Computed values

amorphous InGaZnO4 generated with a cooling rate of 270 K/ps, In atom (bonded to 5 O at 2.05 to 2.22 Å), defect-free, quenched sample 1 by HSE06 on r²SCAN geometries (remark: such values missed their lab check, which had only other elements; a learned potential made the glass) → ¹¹⁵In NMR quadrupolar coupling parameter C_Q -222 MHz